| compound | symmetry | system | theory | result |
|---|---|---|---|---|
| Cs2NbClI5 | I4mm | - | DFT (r2SCAN) | electronic density of states near the Fermi level (within about 0.4 eV) 0.792 states/eV per atom |
| InGaAlSb3 | P3m1 | - | PET-OMat-S (machine-learned potential) | bulk modulus B 42 GPa |
| Sc5BiTe4 | C2/m | S_Te center (site 1 of 2), 1 in 12 | hybrid DFT (HSE06) | electronic density of states near the Fermi level (within about 0.4 eV) 0.406 states/eV per atom |
| RaPo3 | P4/mbm | (100) surface, 4.1 Å film | hybrid DFT (HSE06) | surface formation energy 0.29 J m-2 |